DFT results

Formula & Space group & Theory & Result \\
\hline
scandium titanium bismuth antimonide (Sc$_2$Ti$_2$BiSb) & I4mm & r²SCAN & cell parameter a 4.075 Å; c lattice constant 15.55 Å; crystal density 6.641 g/cm³; average nearest-neighbor distance 2.912 Å \\
LiZrPdGa & F-43m & r²SCAN & crystal density 7.282 g/cm³; average nearest-neighbor distance 2.729 Å; cell parameter a 6.301 Å; mean distance d$_{avg}$ of the 8 nearest atoms from the Zr site 2.729 Å \\